Relaxed structures from a DFT study of these cases:
- a Se vacancy with added 2 H near the interface of amorphous Al2O3 on monolayer WSe2
- a Se vacancy near the interface of amorphous Al2O3 on monolayer WSe2

They can include metastable forms and reference structures, such as a clean host or a free molecule. Learned potentials proposed many of the starting structures, and made any amorphous part.

A periodic cell (Al64H10O100Se31W16, charge +3, net moment 1 μB), relaxed in r2SCAN+rVV10:
221
Lattice="13.1978 0 0 0 11.4296 0 0 0 19.3007" pbc="T T T"
Se 11.035 1.172 1.415
Se 1.153 1.154 1.522
Se 4.443 1.177 1.528
Se 7.769 1.166 1.504
Se 2.792 4.023 1.528
Se 6.112 4.031 1.541
Se 1.137 6.896 1.547
Se 4.451 6.88 1.513
Se 7.769 6.882 1.531
Se 11.048 6.909 1.543
Se 2.794 9.748 1.517
Se 6.107 9.757 1.51
Se 9.39 9.779 1.501
Se 12.701 9.783 1.49
Se 9.404 4.054 1.562
Se 12.654 4.064 1.55
W 9.468 0.275 3.144
W 12.628 0.265 3.133
W 2.799 0.211 3.201
W 6.102 0.236 3.188
W 7.777 3.045 3.203
W 11.035 2.993 3.156
W 1.113 3.072 3.189
W 4.455 3.083 3.203
W 2.81 5.92 3.194
W 6.098 5.949 3.198
W 12.674 5.945 3.225
W 9.424 5.958 3.23
W 1.132 8.832 3.192
W 4.461 8.795 3.176
W 7.755 8.796 3.184
W 11.05 8.84 3.176
H 11.039 1.176 4.093
Se 1.077 1.17 4.833
Se 1.151 6.9 4.836
Se 6.099 9.762 4.837
Se 9.423 9.813 4.815
Se 12.658 9.829 4.84
Se 4.452 1.176 4.869
Se 7.813 1.16 4.857
Se 2.776 4.015 4.867
Se 6.116 4.031 4.864
Se 9.436 3.973 4.865
Se 12.65 3.974 4.861
Se 4.454 6.889 4.856
Se 7.752 6.903 4.874
Se 11.053 6.943 4.892
Se 2.808 9.736 4.857
H 1.284 7.514 7.052
H 1.563 11.211 7.178
H 9.356 6.305 7.486
O 12.167 0.539 7.67
O 6.742 8.939 7.811
O 1.333 10.501 7.792
O 1.301 2.152 7.911
H 7.071 8.005 7.9
O 9.443 10.252 7.877
O 9.425 1.59 7.996
O 9.304 5.471 7.958
O 1.172 7.61 8.012
Al 10.46 0.282 8.121
H 10.711 2.716 8.059
O 4.02 7.353 8.131
O 6.56 0.185 8.196
O 6.71 6.114 8.178
O 6.988 3.333 8.311
O 11.527 3.255 8.255
O 11.936 5.945 8.327
O 11.942 8.911 8.31
O 4.221 1.816 8.372
Al 12.879 2.066 8.446
Al 7.712 10.372 8.432
O 4.267 4.603 8.543
Al 5.054 8.776 8.547
O 4.072 10.217 8.569
Al 12.856 10.484 8.569
Al 5.29 3.194 8.729
Al 12.726 7.356 8.745
Al 7.795 4.936 8.847
Al 4.995 0.288 8.938
Al 10.742 4.839 8.917
Al 5.182 6.185 8.94
Al 8.261 2.31 9.043
Al 2.537 1.917 9.07
Al 2.539 7.239 9.083
Al 10.411 9.359 9.123
Al 2.298 10.206 9.362
O 9.239 3.73 9.548
O 11.198 10.941 9.651
O 2.133 5.739 9.858
O 5.683 7.921 9.906
O 9.613 8.097 9.927
O 2.573 0.393 10.017
O 0.57 9.986 9.999
O 8.147 10.299 10.148
O 12.971 1.67 10.191
Al 3.43 4.518 10.197
O 2.746 8.599 10.219
O 2.354 3.075 10.426
O 7.665 1.592 10.508
O 5.224 3.234 10.53
O 13.179 7.345 10.483
O 5.008 0.515 10.682
O 7.459 4.952 10.677
O 10.528 5.47 10.683
O 4.744 5.763 10.676
Al 0.856 5.88 11.149
Al 11.822 0.643 11.175
Al 8.403 8.841 11.225
O 13.122 4.344 11.258
Al 9.098 4.398 11.296
Al 8.438 0.163 11.441
Al 10.589 7.179 11.357
Al 13.063 9.133 11.402
Al 6.075 1.721 11.476
Al 0.782 2.673 11.536
O 10.107 0.85 11.647
Al 5.875 4.633 11.615
Al 5.611 7.574 11.583
Al 3.425 0.505 11.656
O 11.337 8.78 11.718
Al 2.869 8.571 12.021
O 8.978 7.352 12.064
O 6.773 8.817 12.104
O 10.319 3.393 12.157
Al 11.62 4.618 12.215
O 12.526 10.751 12.237
O 3.499 10.256 12.409
O 6.953 0.395 12.511
O 1.737 0.918 12.528
O 1.892 6.105 12.497
O 8.98 10.015 12.489
O 12.443 1.761 12.629
O 6.5 3.176 12.64
O 1.187 8.773 12.564
O 6.313 6.251 12.671
O 11.585 6.378 12.688
O 4.238 7.681 12.688
O 4.176 1.778 12.792
O 4.402 4.649 13.045
O 1.67 3.365 13.077
O 8.622 4.996 13.136
Al 10.707 9.904 13.107
Al 10.459 1.835 13.238
Al 7.971 6.631 13.223
Al 0.195 0.407 13.489
Al 2.514 5.011 13.732
Al 7.168 9.501 13.72
O 8.623 2.103 13.802
Al 2.622 1.855 13.888
Al 5.074 3.083 13.913
Al 7.819 3.656 13.899
O 12.107 4.186 13.859
Al 4.885 6.34 13.855
Al 7.383 0.904 14.119
Al 3.828 10.274 14.147
O 10.713 11.427 14.054
Al 11.713 6.966 14.329
Al 1.064 8.871 14.309
Al 0.375 3.459 14.398
O 7.767 7.912 14.419
O 10.867 8.585 14.398
O 5.458 9.837 14.655
O 0.367 10.448 14.723
O 7.796 10.781 14.791
O 3.211 0.355 14.868
O 6.021 1.704 14.925
O 0.814 1.758 14.857
O 6.441 4.214 14.871
O 3.449 6.081 14.869
O 2.761 9.005 14.869
O 10.88 2.227 14.996
O 3.54 3.092 14.962
O 0.114 7.543 14.984
O 1.296 4.815 15.064
Al 11.107 3.966 15.355
O 11.008 5.854 15.522
O 5.735 6.832 15.51
Al 10.531 0.556 15.746
O 9.321 4.095 15.966
Al 10.453 8.841 16.144
Al 7.454 7.527 16.164
O 12.7 3.513 16.277
O 8.861 1.109 16.439
Al 4.272 6.328 16.389
Al 5.648 10.053 16.446
O 9.812 10.378 16.532
Al 8.126 10.83 16.547
Al 3.1 0.429 16.64
O 12.126 0.42 16.577
Al 0.163 1.742 16.644
Al 6.508 4.613 16.576
O 9.302 7.607 16.579
Al 0.079 10.47 16.555
Al 5.967 1.675 16.7
Al 3.508 3.391 16.723
Al 0.785 4.735 16.738
Al 9.561 5.838 16.721
Al 2.913 8.866 16.686
Al 0.076 7.711 16.807
O 12.037 8.972 16.922
O 7.069 9.126 16.859
Al 8.856 2.732 17.03
O 4.737 4.693 17.027
O 7.667 5.871 16.953
O 3.951 10.296 16.992
O 6.484 0.065 17.103
O 1.397 0.411 17.088
O 1.231 9.079 17.051
O 4.217 1.777 17.171
O 7.043 3.009 17.27
O 1.934 3.575 17.407
O 3.62 7.509 17.405
O 0.244 6.171 17.526
O 10.129 2.798 18.246
O 10.434 5.421 18.213
H 11.362 5.697 18.163
H 11.735 2.317 18.336
O 12.726 2.106 18.416
H 10.336 3.765 18.365
H 13.145 2.897 18.787

A periodic cell (Al64H10O100Se31W16, net moment 2 μB), relaxed in r2SCAN+rVV10:
221
Lattice="13.1978 0 0 0 11.4296 0 0 0 19.3007" pbc="T T T"
Se 11.17 1.011 1.449
Se 1.305 1.026 1.536
Se 4.588 1.032 1.543
Se 7.893 1.038 1.513
Se 4.6 6.721 1.547
Se 2.933 9.595 1.541
Se 6.246 9.596 1.526
Se 9.542 9.589 1.506
Se 12.844 9.595 1.515
Se 2.938 3.883 1.562
Se 6.249 3.881 1.567
Se 9.534 3.893 1.588
Se 12.832 3.91 1.599
Se 1.285 6.735 1.584
Se 7.914 6.721 1.558
Se 11.195 6.734 1.585
W 9.578 0.09 3.142
W 12.79 0.097 3.142
W 2.939 0.071 3.207
W 6.255 0.083 3.188
W 1.29 2.919 3.228
W 4.589 2.93 3.225
W 7.904 2.914 3.228
W 11.18 2.852 3.183
W 2.957 5.781 3.232
W 6.253 5.788 3.228
W 4.594 8.636 3.192
W 7.906 8.649 3.192
W 1.281 8.666 3.215
W 11.194 8.664 3.198
W 9.553 5.777 3.251
W 12.827 5.787 3.26
H 11.185 1.03 4.055
Se 6.245 9.612 4.83
Se 9.569 9.649 4.838
Se 1.225 1.003 4.857
Se 4.601 1.015 4.875
Se 7.953 1.001 4.865
Se 9.577 3.807 4.901
Se 12.8 3.808 4.894
Se 2.936 3.869 4.9
Se 6.249 3.875 4.89
Se 4.61 6.745 4.882
Se 1.296 6.751 4.877
Se 7.901 6.759 4.892
Se 11.187 6.772 4.907
Se 2.952 9.596 4.867
Se 12.797 9.674 4.862
H 1.249 7.401 7.014
H 1.609 10.919 6.972
H 9.305 6.204 7.33
O 12.16 0.58 7.674
O 6.727 9.022 7.834
O 1.337 10.502 7.801
O 1.265 2.282 7.947
H 7.077 8.097 7.868
O 9.421 10.298 7.884
O 9.27 5.489 7.973
O 1.14 7.586 7.976
Al 10.448 0.319 8.087
O 9.403 1.618 8.06
H 10.658 2.743 8.086
O 3.992 7.409 8.132
O 6.559 0.289 8.247
O 6.686 6.163 8.213
O 11.473 3.282 8.292
O 6.952 3.379 8.346
O 11.925 8.942 8.32
O 4.189 1.876 8.391
Al 12.847 2.121 8.431
O 11.913 5.959 8.404
Al 7.697 10.453 8.417
Al 5.034 8.831 8.52
Al 12.853 10.514 8.525
O 4.234 4.668 8.564
O 4.066 10.278 8.591
Al 5.252 3.256 8.72
Al 12.707 7.385 8.726
Al 4.978 0.356 8.946
Al 10.694 4.862 8.927
Al 7.765 4.976 8.858
Al 5.15 6.244 8.939
Al 2.502 1.978 9.068
Al 8.213 2.342 9.061
Al 2.503 7.28 9.06
Al 10.392 9.402 9.106
Al 2.288 10.261 9.351
O 9.191 3.766 9.58
O 11.175 10.979 9.644
O 2.135 5.791 9.887
O 5.64 7.99 9.899
O 9.584 8.158 9.932
O 2.544 0.449 10.018
O 0.546 10.06 9.991
O 8.103 10.359 10.148
O 12.939 1.725 10.193
Al 3.432 4.559 10.226
O 2.703 8.646 10.206
O 2.334 3.123 10.449
O 7.628 1.657 10.549
O 5.171 3.307 10.539
O 13.172 7.406 10.473
O 4.978 0.582 10.694
O 7.428 5.01 10.698
O 10.475 5.509 10.702
O 4.742 5.833 10.695
Al 11.793 0.677 11.147
Al 0.831 5.933 11.141
Al 8.358 8.896 11.207
Al 9.045 4.427 11.32
O 13.089 4.399 11.25
Al 10.544 7.229 11.345
Al 8.396 0.213 11.441
Al 13.036 9.184 11.378
Al 6.038 1.783 11.51
Al 0.748 2.728 11.52
O 10.078 0.887 11.637
Al 5.865 4.673 11.638
Al 5.561 7.591 11.56
Al 3.392 0.565 11.651
O 11.313 8.821 11.719
Al 2.834 8.632 12.003
O 8.939 7.412 12.059
O 6.727 8.849 12.088
O 10.287 3.438 12.166
Al 11.581 4.673 12.197
O 12.493 10.798 12.228
O 3.465 10.31 12.402
O 6.911 0.421 12.527
O 1.709 0.96 12.531
O 1.834 6.149 12.514
O 8.943 10.06 12.479
O 12.407 1.803 12.628
O 1.154 8.826 12.556
O 6.468 3.227 12.662
O 6.269 6.298 12.687
O 11.549 6.432 12.677
O 4.192 7.731 12.676
O 4.145 1.825 12.797
O 4.354 4.704 13.047
O 1.631 3.41 13.072
O 8.59 5.061 13.147
Al 10.67 9.949 13.093
Al 10.423 1.87 13.215
Al 7.926 6.688 13.208
Al 0.162 0.457 13.484
Al 2.47 5.049 13.732
Al 7.11 9.56 13.695
O 8.591 2.148 13.762
O 12.076 4.24 13.84
Al 4.83 6.394 13.849
Al 2.594 1.906 13.888
Al 5.073 3.144 13.92
O 10.672 0.036 14.047
Al 7.361 0.959 14.127
Al 7.922 3.751 14.089
Al 3.78 10.321 14.144
Al 11.653 7.012 14.318
Al 1.016 8.912 14.303
Al 0.333 3.498 14.393
O 7.705 7.966 14.402
O 10.809 8.63 14.39
O 5.409 9.881 14.645
O 0.326 10.492 14.708
O 7.751 10.814 14.779
O 3.178 0.402 14.869
O 5.992 1.749 14.935
O 0.792 1.807 14.854
O 6.396 4.265 14.886
O 3.393 6.136 14.858
O 2.715 9.05 14.861
O 10.829 2.274 14.967
O 3.517 3.141 14.953
O 0.052 7.586 14.971
O 1.258 4.849 15.067
Al 11.059 3.999 15.323
O 10.897 5.87 15.466
O 5.666 6.896 15.506
Al 10.496 0.613 15.737
O 9.132 4.095 15.774
Al 7.386 7.581 16.141
Al 10.401 8.902 16.139
O 12.632 3.56 16.244
O 8.776 1.153 16.355
Al 4.207 6.374 16.382
Al 5.601 10.093 16.441
O 12.103 0.494 16.541
O 9.243 7.662 16.541
O 9.77 10.442 16.53
Al 0.038 10.534 16.549
Al 8.075 10.869 16.537
Al 3.061 0.463 16.646
Al 6.43 4.652 16.595
Al 5.917 1.709 16.71
Al 0.175 1.818 16.676
Al 3.446 3.412 16.715
Al 0.716 4.753 16.737
Al 9.466 5.895 16.657
Al 2.86 8.912 16.687
Al 0.028 7.761 16.806
O 7.023 9.171 16.839
O 7.604 5.917 16.9
O 11.988 9.023 16.897
Al 8.775 2.763 16.978
O 4.657 4.735 17.017
O 1.177 9.126 17.019
O 3.909 10.331 16.977
O 6.437 0.1 17.09
O 1.363 0.431 17.068
O 4.171 1.813 17.16
O 6.982 3.053 17.265
O 1.83 3.501 17.324
O 3.551 7.548 17.392
O 0.207 6.211 17.483
O 10.125 2.801 18.063
O 10.286 5.382 18.11
H 11.72 2.273 18.347
H 10.297 3.748 18.303
H 11.168 5.746 18.25
O 12.711 2.111 18.401
H 13.083 2.81 18.968

A periodic cell (Al64H10O100Se31W16, charge -3, net moment 1 μB), relaxed in r2SCAN+rVV10:
221
Lattice="13.1978 0 0 0 11.4296 0 0 0 19.3007" pbc="T T T"
Se 10.369 0.719 1.344
Se 0.508 0.702 1.522
Se 7.035 0.751 1.489
Se 5.369 3.596 1.534
Se 8.663 3.631 1.487
Se 3.734 6.432 1.545
Se 7.048 6.439 1.538
Se 5.399 9.307 1.537
Se 8.696 9.301 1.484
Se 12.018 9.273 1.488
Se 3.749 0.726 1.551
Se 2.076 3.592 1.552
Se 11.947 3.598 1.609
Se 0.425 6.426 1.569
Se 10.347 6.466 1.634
Se 2.097 9.284 1.558
W 10.192 2.532 3.109
W 11.982 11.218 3.082
W 8.769 11.274 3.092
W 0.447 2.59 3.205
W 3.73 2.64 3.216
W 7.056 2.672 3.174
W 2.084 5.491 3.228
W 5.391 5.493 3.211
W 8.678 5.469 3.223
W 0.426 8.338 3.214
W 3.757 8.332 3.206
W 7.06 8.356 3.18
W 10.358 8.413 3.19
W 2.105 11.194 3.219
W 5.422 11.22 3.198
W 11.994 5.487 3.257
H 10.48 0.615 3.919
Se 0.372 0.697 4.839
Se 7.154 0.75 4.825
Se 11.879 3.463 4.819
Se 8.719 9.407 4.809
Se 11.964 9.404 4.849
Se 3.767 0.731 4.882
Se 8.705 3.516 4.889
Se 2.065 3.574 4.885
Se 5.404 3.579 4.869
Se 0.431 6.436 4.913
Se 3.747 6.433 4.883
Se 7.049 6.46 4.873
Se 10.329 6.49 4.868
Se 2.099 9.273 4.865
Se 5.415 9.308 4.854
H 10.398 0.982 5.828
H 1.492 8.174 7.098
H 1.699 11.275 7.147
Al 10.527 0.533 7.306
H 9.584 6.254 7.352
H 7.526 8.675 7.534
O 9.746 10.318 7.717
O 12.261 0.628 7.808
O 7.019 9.466 7.779
O 1.395 2.19 7.942
O 9.51 5.503 7.949
O 1.505 10.643 7.852
O 1.396 7.749 7.968
O 6.917 6.146 8.147
O 4.29 7.549 8.081
O 9.198 1.144 8.283
O 7.129 3.421 8.326
O 12.076 6.142 8.338
O 12.206 9.083 8.283
O 6.696 0.544 8.386
O 4.324 1.973 8.408
O 11.782 3.398 8.386
Al 8.129 10.98 8.385
Al 12.947 2.188 8.476
O 4.439 4.765 8.52
Al 5.394 8.98 8.451
O 4.293 10.349 8.606
Al 5.432 3.327 8.688
Al 12.918 7.527 8.688
Al 13.016 10.663 8.691
Al 10.997 4.861 8.823
Al 8.003 4.988 8.803
Al 5.413 6.344 8.876
Al 5.113 0.462 8.999
Al 2.792 7.395 8.993
Al 10.658 9.619 9.034
Al 2.642 2.042 9.067
Al 8.334 2.36 9.1
Al 2.512 10.334 9.359
O 9.364 3.756 9.532
O 2.33 5.915 9.805
O 5.979 8.057 9.806
O 9.934 8.335 9.923
O 11.579 10.883 9.901
O 2.781 0.527 10.035
O 0.847 10.11 10.065
O 8.436 10.527 10.122
Al 3.622 4.673 10.157
O 2.978 8.704 10.198
O 13.19 1.769 10.265
O 2.505 3.245 10.404
O 5.354 3.4 10.522
O 0.121 7.489 10.468
O 4.949 5.945 10.636
O 5.172 0.653 10.749
O 7.819 1.796 10.671
O 7.647 5.066 10.664
O 10.698 5.559 10.659
Al 1.032 6.04 11.078
Al 8.629 9.007 11.111
Al 12.004 0.701 11.157
Al 9.283 4.471 11.223
O 0.1 4.51 11.254
Al 10.79 7.319 11.288
Al 8.633 0.33 11.449
Al 0.021 9.295 11.407
Al 6.22 1.851 11.544
Al 0.927 2.852 11.479
Al 5.809 7.708 11.484
Al 6.071 4.772 11.57
Al 3.588 0.632 11.674
O 10.306 0.957 11.704
O 9.14 7.481 11.949
O 11.556 8.859 11.887
Al 3.046 8.706 11.981
O 6.971 8.958 12.011
O 10.487 3.511 12.159
Al 11.764 4.763 12.169
O 12.729 10.883 12.316
O 2.075 6.225 12.434
O 3.68 10.379 12.406
O 9.139 10.111 12.515
O 7.139 0.453 12.575
O 1.957 1 12.581
O 6.487 6.394 12.624
O 4.434 7.827 12.618
O 1.376 8.893 12.559
O 12.631 1.9 12.696
O 6.665 3.326 12.652
O 11.71 6.494 12.681
O 4.374 1.918 12.805
O 1.848 3.476 13.034
O 4.565 4.798 13.015
O 8.795 5.151 13.129
Al 8.152 6.783 13.134
Al 10.886 10.025 13.143
Al 10.659 1.963 13.231
Al 0.401 0.547 13.505
Al 7.461 9.7 13.582
Al 2.682 5.136 13.673
O 8.795 2.241 13.774
O 12.27 4.322 13.82
Al 5.044 6.505 13.781
Al 2.809 1.986 13.896
Al 5.269 3.243 13.907
Al 8.038 3.817 13.938
O 10.866 0.108 14.102
Al 4.015 10.406 14.138
Al 7.597 1.03 14.164
Al 0.53 3.564 14.342
Al 11.848 7.126 14.299
O 7.958 8.064 14.34
Al 1.243 9.015 14.297
O 11 8.727 14.457
O 5.645 9.995 14.624
O 0.577 10.593 14.743
O 3.601 6.236 14.802
O 8.004 10.888 14.806
O 3.418 0.489 14.882
O 6.216 1.836 14.936
O 1.046 1.907 14.872
O 3.737 3.231 14.941
O 6.594 4.345 14.86
O 2.946 9.137 14.858
O 11.038 2.367 14.988
O 1.472 4.923 15
O 0.26 7.698 14.951
Al 11.274 4.105 15.317
O 5.878 7.01 15.419
O 11.135 5.982 15.465
Al 10.73 0.712 15.773
O 9.412 4.212 15.836
Al 7.606 7.684 16.072
O 12.853 3.667 16.221
Al 10.627 8.99 16.198
Al 4.436 6.476 16.313
O 8.995 1.248 16.369
Al 5.836 10.183 16.4
O 12.353 0.607 16.556
Al 6.655 4.734 16.562
Al 9.672 5.969 16.624
O 9.457 7.748 16.563
O 10.005 10.537 16.607
Al 0.284 10.643 16.568
Al 8.308 10.951 16.561
Al 3.303 0.552 16.656
Al 6.157 1.8 16.71
Al 0.439 1.95 16.698
Al 3.674 3.498 16.695
Al 0.951 4.844 16.676
Al 3.1 9.006 16.679
O 7.791 6.027 16.828
Al 0.273 7.857 16.788
O 7.243 9.251 16.823
O 12.231 9.115 16.925
Al 9.024 2.868 16.983
O 4.873 4.836 16.971
O 1.42 9.228 17.017
O 4.149 10.422 16.977
O 6.663 0.185 17.084
O 1.609 0.538 17.095
O 4.41 1.912 17.159
O 7.213 3.153 17.254
O 2.036 3.547 17.256
O 0.614 6.331 17.433
O 3.827 7.647 17.353
O 10.36 2.848 18.094
O 10.447 5.398 18.065
H 11.911 2.395 18.332
H 10.52 3.8 18.33
O 12.913 2.249 18.393
H 10.546 5.966 18.838
H 0.062 2.904 19.018

A periodic cell (Al64H10O100Se31W16), relaxed in r2SCAN+rVV10:
221
Lattice="13.1978 0 0 0 11.4296 0 0 0 19.3007" pbc="T T T"
Se 10.09 0.861 1.361
Se 3.464 0.843 1.549
Se 6.767 0.848 1.476
Se 5.113 3.706 1.539
Se 8.444 3.728 1.5
Se 3.459 6.547 1.536
Se 6.777 6.561 1.53
Se 1.818 9.414 1.55
Se 5.117 9.42 1.528
Se 8.416 9.439 1.473
Se 11.735 9.452 1.509
Se 0.18 0.799 1.56
Se 1.804 3.7 1.565
Se 11.704 3.741 1.574
Se 0.149 6.564 1.562
Se 10.068 6.589 1.566
W 10.05 2.677 3.119
W 8.481 11.383 3.079
W 11.645 11.365 3.144
W 0.138 2.727 3.217
W 3.469 2.744 3.219
W 6.811 2.741 3.166
W 1.807 5.611 3.221
W 5.127 5.615 3.204
W 8.425 5.612 3.214
W 11.702 5.623 3.244
W 0.155 8.476 3.215
W 3.477 8.45 3.201
W 6.787 8.484 3.18
W 10.07 8.53 3.179
W 1.83 11.311 3.23
W 5.144 11.331 3.196
H 9.943 0.875 3.984
Se 0.109 0.825 4.847
Se 6.869 0.852 4.822
Se 8.463 3.643 4.845
Se 8.447 9.523 4.802
Se 11.683 9.5 4.849
Se 3.494 0.846 4.888
Se 11.647 3.636 4.861
Se 1.797 3.692 4.887
Se 5.156 3.692 4.857
Se 3.474 6.548 4.878
Se 0.154 6.565 4.899
Se 6.78 6.581 4.868
Se 10.052 6.623 4.872
Se 1.828 9.395 4.87
Se 5.138 9.421 4.856
H 10.519 0.895 5.829
H 1.503 8.401 7.246
Al 10.585 0.476 7.343
H 1.714 0.026 7.365
H 9.654 6.322 7.501
O 9.799 10.261 7.692
O 12.32 0.584 7.791
H 7.551 8.477 7.754
O 7.069 9.322 7.787
O 1.551 10.627 7.849
O 1.47 2.061 7.901
O 9.573 5.47 7.936
O 1.443 7.743 7.956
O 6.975 6.108 8.126
O 4.347 7.489 8.074
O 9.214 1.1 8.221
O 6.709 0.4 8.293
O 7.207 3.371 8.301
O 11.872 3.37 8.3
O 12.128 6.113 8.274
O 12.259 9.051 8.263
O 4.391 1.912 8.384
Al 8.169 10.898 8.382
Al 13.018 2.142 8.472
O 4.506 4.693 8.497
Al 5.431 8.921 8.491
O 4.318 10.281 8.6
Al 5.506 3.26 8.703
Al 12.962 7.489 8.695
Al 13.062 10.624 8.714
Al 11.074 4.82 8.812
Al 8.063 4.951 8.801
Al 5.47 6.285 8.887
Al 5.156 0.389 8.987
Al 2.841 7.36 8.984
Al 10.706 9.576 9.039
Al 2.712 1.987 9.061
Al 8.432 2.338 9.094
Al 2.555 10.281 9.385
O 9.462 3.717 9.515
O 2.349 5.87 9.752
O 6.02 7.978 9.829
O 10 8.273 9.908
O 11.616 10.865 9.883
O 2.837 0.48 10.034
Al 3.638 4.643 10.111
O 0.889 10.052 10.073
O 8.527 10.471 10.107
O 0.051 1.729 10.244
O 3.028 8.647 10.206
O 2.556 3.203 10.372
O 5.457 3.309 10.511
O 0.148 7.43 10.468
O 7.884 1.723 10.624
O 7.714 5.008 10.645
O 10.787 5.518 10.643
O 4.974 5.851 10.622
O 5.236 0.584 10.732
Al 1.09 5.995 11.073
Al 8.72 8.96 11.125
Al 12.061 0.671 11.162
Al 9.367 4.446 11.216
O 0.172 4.46 11.258
Al 10.876 7.271 11.289
Al 8.706 0.282 11.441
Al 0.081 9.243 11.426
Al 6.286 1.799 11.507
Al 0.992 2.794 11.491
Al 5.897 7.701 11.521
Al 6.117 4.718 11.552
Al 3.656 0.576 11.673
O 10.366 0.927 11.708
O 11.611 8.824 11.874
O 9.223 7.432 11.951
Al 3.105 8.621 11.995
O 7.061 8.937 12.016
O 10.557 3.472 12.156
Al 11.841 4.718 12.178
O 12.782 10.84 12.318
O 2.18 6.2 12.396
O 3.732 10.322 12.402
O 9.218 10.078 12.518
O 7.211 0.425 12.552
O 2.012 0.975 12.568
O 6.73 3.269 12.633
O 6.57 6.354 12.607
O 4.519 7.783 12.639
O 1.434 8.841 12.567
O 12.7 1.862 12.674
O 11.791 6.451 12.685
O 4.436 1.87 12.796
O 1.928 3.45 13.036
O 4.652 4.751 13.021
O 8.873 5.102 13.117
Al 8.237 6.739 13.141
Al 10.97 9.999 13.141
Al 10.729 1.931 13.244
Al 0.462 0.512 13.498
Al 7.555 9.659 13.597
Al 2.772 5.115 13.661
O 8.867 2.208 13.81
O 12.343 4.277 13.83
Al 5.147 6.449 13.791
Al 2.88 1.95 13.888
Al 5.329 3.192 13.901
Al 8.062 3.761 13.85
O 10.946 0.083 14.105
Al 7.646 0.998 14.139
Al 4.091 10.366 14.129
Al 0.62 3.552 14.343
Al 11.942 7.094 14.3
Al 1.319 8.992 14.301
O 8.046 8.023 14.35
O 11.101 8.7 14.453
O 5.723 9.962 14.624
O 6.692 4.308 14.847
O 3.7 6.197 14.809
O 0.645 10.567 14.753
O 8.08 10.877 14.81
O 3.478 0.449 14.873
O 6.275 1.8 14.927
O 1.098 1.88 14.87
O 3.804 3.191 14.947
O 3.02 9.102 14.861
O 11.125 2.334 15.011
O 1.546 4.926 14.991
O 0.354 7.668 14.966
Al 11.361 4.081 15.333
O 5.995 6.939 15.445
O 11.263 5.969 15.499
Al 10.796 0.671 15.777
O 9.581 4.209 15.958
Al 7.714 7.643 16.094
O 12.957 3.642 16.241
Al 10.716 8.959 16.186
Al 4.533 6.438 16.323
O 9.113 1.217 16.449
Al 5.917 10.16 16.396
Al 6.767 4.72 16.543
Al 3.371 0.53 16.642
O 12.404 0.557 16.598
O 9.554 7.721 16.576
O 10.078 10.493 16.605
Al 0.356 10.602 16.573
Al 8.388 10.928 16.561
Al 6.232 1.777 16.699
Al 0.45 1.892 16.658
Al 3.774 3.492 16.699
Al 1.05 4.849 16.67
Al 9.818 5.951 16.689
Al 3.183 8.973 16.672
Al 0.344 7.832 16.785
O 7.322 9.221 16.832
O 7.918 5.987 16.897
O 12.311 9.092 16.945
Al 9.113 2.848 17.017
O 4.992 4.807 16.982
O 1.504 9.194 17.043
O 4.223 10.397 16.984
O 6.744 0.164 17.095
O 1.671 0.534 17.106
O 4.483 1.886 17.168
O 7.296 3.124 17.254
O 2.181 3.664 17.334
O 3.892 7.604 17.36
O 0.55 6.287 17.474
O 10.363 2.917 18.246
O 10.697 5.519 18.168
H 11.62 5.807 18.162
O 12.982 2.296 18.403
H 11.986 2.481 18.351
H 10.563 3.883 18.375
H 0.207 3.045 18.846
